Compound, Space group, Functional, Result
SnPt₂STe₃Se₂, Cm, r²SCAN+D3(BJ), density 7.983 g/cm³; mean distance to the nearest neighbour 2.576 Å; lattice constant a 19.95 Å; lattice constant b 3.859 Å; lattice constant c 5.845 Å; β of the conventional cell 90.88 °
Ba₃SrV₂O₈, Amm2, r2SCAN meta-GGA, density 5.964 g/cm³; mean distance to the nearest neighbour 2.156 Å; lattice constant a 5.569 Å; lattice constant b 5.561 Å; lattice constant c 13.12 Å; mean distance from Sr to its 9 nearest neighbours 2.715 Å